- gaseous c-C3F6, name: hexafluorocyclopropane: ωB97X-D3(BJ) per-atom F Hirshfeld charge -0.05 e, per-atom C Hirshfeld charge 0.10 e
- MoOCl2⁺ formation from gas-phase MoO2Cl2 (e⁻ + MoO2Cl2 → MoOCl2⁺ + O + 2e⁻): PBE0-D3(BJ)//ωB97X-D3(BJ) (remark: not checked against measurements) reaction threshold energy from thermochemistry at 0 K 15.06 eV
- m-HfO2, complex of a zirconium dopant on a hafnium site and an oxygen vacancy, O site in a shell of 4 Hf, mean radius 2.20 Å, charge states -1 and -2 with net moments of 1 μB and 0 μB respectively: DFT-HSE06 (remark: the spin is unsure) ΔQ (-1/-2) 1.92 amu^½ Å, maximum displacement of any atom between the q = -1 and q = -2 geometries 0.09 angstrom
- amorphous Si3N4 with surface densities of 4.3 NH2 and 4.3 NH per nm², reaction N-H* + AlCl3 → N-AlCl2* + HCl, surface cell area 1.16 nm², p = 10 Pa: transition-state theory on HSE06-D3(BJ)//r2SCAN+rVV10 (remark: r2SCAN+rVV10 missed its lab check on sticking probabilities; its edge-sharing tetrahedra may be unusually reactive; one patch of a glass that a learned potential made; the adsorbed by-product has given its proton to another atom; the slab has a lower form) log10(net TOF / s⁻¹) at 150 °C, without competing reactions -1.7, log10(net TOF / s⁻¹) at 250 °C, without competing reactions 1.2, log10(net TOF / s⁻¹) at 350 °C, without competing reactions 3.1, log10(net TOF / s⁻¹) at 450 °C, without competing reactions 4.0
- amorphous InGaZnO4, In atom (with a share of the trapped electrons; neighbours O at 2.05, 2.22, 2.31, 2.32 and 2.47 Å; nearest metal In at 2.84 Å; 2.14 Å from the defect) at an O vacancy (charge 0; the missing O was bonded to 3 In and 1 Zn; nearest metals In at 1.3 Å, In at 2.1 Å, Zn at 2.2 Å, In at 2.9 Å and Ga at 3.0 Å): DFT-r2SCAN (remark: such values missed their lab check, which had only other elements; a learned potential made the glass) ¹¹⁵In C_Q -342 MHz, EFG asymmetry parameter η 0.45
- an isolated pair of neutral Ba and Au atoms, lowest electronic state found, relative to the separate atoms: scalar-relativistic LDA (remark: not checked against measurements) potential energy of interaction with the atoms 0.4 Å apart 9177.0 eV, potential energy of interaction with the atoms 0.45 Å apart 6422.5 eV, potential energy of interaction with the atoms 0.5 Å apart 4648.5 eV, potential energy of interaction with the atoms 0.6 Å apart 2580.4 eV, potential energy of interaction with the atoms 0.7 Å apart 1485.4 eV, potential energy of interaction with the atoms 0.8 Å apart 896.8 eV
- unsupported (111) nanosheet of 5 cation layers taken from the cubic P-43m polymorph of ZrO2, at +3% biaxial strain, bare, held to its symmetry: one-shot HSE06 on r2SCAN+rVV10 orbitals and geometries (remark: not checked against measurements) E_bulk(parent crystal, same strain) − E_bulk(monoclinic P21/c, unstrained) 181.0 meV per cation
- AlF* + H* → Al* + HF* on the Rh(111) surface: r2SCAN+rVV10//rev-vdW-DF2 (remark: this method puts whole depositions too far uphill; the slab's lower magnetic state isn't used) reaction energy at infinite separation of the adsorbed species 2.56 eV
- gaseous MoCl5 in the saturated vapor over solid Mo2Cl10, crystalline molecular solid, Pnma symmetry, primitive-cell Z = 4: r2SCAN-D4//rev-vdW-DF2 (remark: the same calculation in rev-vdW-DF2 missed its lab check on differences between like compounds; melting and decomposition are ignored; the crystal's vibrations may need more k-points; the crystal's electronic state is unsure) vapor mole fraction y_i at P_sat = 1 Torr 1
- Al substituting for Ga near the a-Al2O3/a-InGa3Zn2O8 interface, 0.3 Å into the amorphous InGa3Zn2O8 from interface 1, at a site bonded to 4 O, Fermi level at the VBM of amorphous InGa3Zn2O8, against fcc Al and α-Ga: DFT-r2SCAN (remark: one site in one model; not checked against measurements) E_f (q = 0) -2.77 eV
- an isolated pair of neutral He and Ti atoms, lowest electronic state found, relative to the separate atoms: scalar-relativistic ωB97M-V (remark: not checked against measurements) potential energy of interaction with the atoms 2 Å apart 0.638 eV, potential energy of interaction with the atoms 2.2 Å apart 0.479 eV, potential energy of interaction with the atoms 2.4 Å apart 0.348 eV
- amorphous In-Ga-Zn oxide (In:Ga:Zn = 2:1:3), In atom (bonded to 4 O; to 5 O without the defect; 2.53 Å from the defect) at an O vacancy holding two H (charge +2; as one H on metal and a hydroxyl; the missing O was bonded to 1 In and 3 Zn; nearest metals Zn at 1.7 Å, Zn at 2.2 Å, Zn at 2.2 Å, In at 2.5 Å and Zn at 3.0 Å): LAK on r2SCAN geometries (remark: such values missed their lab check, which had only other elements; a learned potential made the glass) ¹¹⁵In C_Q 430 MHz
- gaseous TaF4(OiPr)⁺, doublet, cation of: tetrafluoro(isopropoxo)tantalum: ωB97X-D3(BJ) largest F–Ta–O bond angle 174 °
- Ru_Cu substitution at the CSL Σ5 (310)[001] symmetric tilt boundary in θ CuAl2, A = 0.91 nm² per solute: DFT-PBEsol (remark: not checked against measurements) min E_seg vs. substitutional solute in bulk CuAl2 (E_seg < 0: segregation favored) -0.02 eV
- a-InGaZnO (In:Ga:Zn = 1:1:2), In atom (neighbours O at 2.03, 2.05, 2.06, 2.17 and 2.37 Å; nearest metal Zn at 3.23 Å; 3.92 Å from the defect) at an O vacancy (charge +1; the missing O was bonded to 1 In, 1 Ga and 2 Zn; nearest metals Zn at 2.2 Å, Ga at 2.3 Å, In at 2.5 Å, Zn at 2.7 Å and Zn at 2.9 Å): LAK on r2SCAN geometries (remark: not checked against measurements; a learned potential made the glass; the isotropic part lacks core polarization; this form is never the stable one in HSE06) ¹¹⁵In Fermi contact hyperfine coupling 53.6 MHz, ¹¹⁵In HFCC (smallest-magnitude principal component) 52.5 MHz, second-strongest principal hyperfine coupling to the indium-115 nucleus 53.0 MHz, ¹¹⁵In hyperfine interaction along the principal axis of strongest coupling 55.2 MHz
- 4H-SiC in P6_3mc, complex of a carbon vacancy and a silicon vacancy, 4H polytype, charge 0, spin 1, on the hexagonal site of Si and the quasi-cubic site of C, about Cs symmetry, nucleus: C with 3 Si at 1.83 Å, with the most spin, mean of 3 alike: DD-PBE0 on HSE06 geometries (remark: the ground state is unsure) carbon-13 contact hyperfine coupling 63.3 MHz, axial component b of the carbon-13 hyperfine tensor (A∥ = a + 2b) 22.4 MHz, site spin magnetisation (Voronoi-cell integration) 0.516 electrons
- Si vacancy with added 2 H near the interface of SiO2 on the polar faces of 4H-SiC, in the 4H-SiC, 3.2 Å away from interface 1 with SiO2, Si face (0001): DFT-r2SCAN (remark: one site in one model; not checked against measurements) passivation energy E_pass vs. H2 molecules at E_F = E_v + E_g/2 of 4H-SiC (exothermic if negative) -3.59 eV
- H atom transfer from adsorbed SiH3 to the Si-terminated (112) surface of tetragonal MoSi2, leaving SiH2*: r2SCAN+rVV10//rev-vdW-DF2 (remark: not checked against measurements) reaction energy at infinite separation of the adsorbed species -0.47 eV
- Ag solutes at the symmetric Σ3 (111)[1-10] tilt boundary in bcc Mo, on Mo sites, solute coverage 5.82 atoms/nm²: LAK + Landauer transport (remark: the same calculation in r2SCAN missed its lab check on pure metals' clean boundaries; may not be converged) solute-induced increase in specific grain boundary resistance 0.619 fΩ m², AR 1.43 fΩ m², electron reflection coefficient R (mean) 62.3 %, specific Landauer conductance (per unit area) 0.4372 ×10¹⁵ S/m²
- a-InGaZnO (In:Ga:Zn = 4:2:3), Ga atom (bonded to 5 O; to 4 O without the defect; 3.28 Å from the defect) at an O vacancy holding one H (charge -1; as H on metal; the missing O was bonded to 2 In and 1 Zn; nearest metals In at 1.7 Å, In at 2.1 Å, Zn at 2.1 Å, In at 3.4 Å and In at 3.5 Å): LAK on r2SCAN geometries (remark: such values missed their lab check; a learned potential made the glass; metals trap two of the electrons, and in HSE06 such forms are almost never as stable as charge +1; the sign means little, as η is near 1) ⁷¹Ga QCC (C_Q) -17.3 MHz
- amorphous In-Zn oxide (In:Zn = 1:3), nearest metal to an H on metal at interstitial H (charge -1): LAK on r2SCAN geometries (remark: such values missed their lab check; a learned potential made the glass; some sites include a lasting rearrangement of the glass; most sites probably have a lower form) magnitude of the ⁶⁷Zn quadrupole coupling constant C_Q, averaged over 15 sites where the metal is Zn 16.0 MHz, 15-site minimum of the magnitude of C_Q = eQV_zz/h for Zn-67 where the atom in question is Zn 7.7 MHz, largest absolute ⁶⁷Zn quadrupole coupling constant C_Q among 15 sites occupied by Zn 23.2 MHz, 1σ spread in the magnitude of C_Q(⁶⁷Zn) across 15 Zn sites 3.9 MHz, size of the quadrupole coupling C_Q of ⁶⁷Zn (mean over the 10 sites where it's bonded to 3 O and 1 H) 15.4 MHz, size of the quadrupole coupling C_Q of ⁶⁷Zn (mean over the 4 sites where it's bonded to 4 O and 1 H) 17.8 MHz
- methylated amorphous SiO2 (a model of SiOCH), with 2.8 Si-CH3 and 1.4 OH per nm², reaction C4H10O3P* + H2O → BuPO3H2 + OH* at a full inhibitor layer of butylphosphonic acid (bound by BuPO3H2 + OH* → PC4H10O3* + H2O; 0.7 per nm²), 1.45 nm² cell, gas at 10 Pa: transition-state theory on rev-vdW-DF2//r2SCAN+rVV10 (remark: r2SCAN+rVV10 missed its lab check on layers' densities and losses; one patch of a glass that a learned potential made; the adsorbed product is no minimum; the products lie above the transition state; the saddle covers only an earlier part of the step; the slab may have a lower form) log10(net TOF / s⁻¹) at 150 °C, without competing reactions -1.2, log10(net TOF / s⁻¹) at 250 °C, without competing reactions -0.9, log10(net TOF / s⁻¹) at 350 °C, without competing reactions -0.6, log10(net TOF / s⁻¹) at 450 °C, without competing reactions -0.4
- gaseous MoCp(OH)2, name: (cyclopentadienyl)dihydroxomolybdenum: B2GP-PLYP-D3(BJ)//ωB97X-D3(BJ) (remark: not checked against measurements) vertical detachment energy (VDE) of the anion 1.08 eV
- bcc tungsten (110) junction containing 7 oxygen atoms per square nanometre at the interface, listed in order from bottom to top, close-packed rows aligned in plane: LAK + Landauer transport (remark: the same calculation in r2SCAN missed its lab check on sharp joins of pure metals; an idealized interface) AR 0.924 fΩ m², electron reflection coefficient R (mean) 39.2 %, specific Landauer conductance (per unit area) 0.4238 ×10¹⁵ S/m²